Computed values

Crystal  Symmetry  System  Functional  Result
BaGe2  R-3m  on the lattice of SrGe2  HSEsol  D(E) averaged from about 0.2 eV below to about 0.2 eV above E_F 0.150 states/eV per atom; average v_F 4.132 10⁵ m/s
Hf2C  R-3m  -  r2SCAN meta-GGA  Debye temperature from elastic wave velocities 276.9 K